| formula | functional | remark | further energy gain over its best ordinary site (at a site where it displaces an atom of the sheet, at coarser settings) [eV] |
|---|---|---|---|
| single B atom on free-standing monolayer hexagonal BN with a one-ring nanopore of six missing atoms, rimmed by 6 atoms each with one H | r2SCAN+rVV10 | not checked against measurements | 3.17 |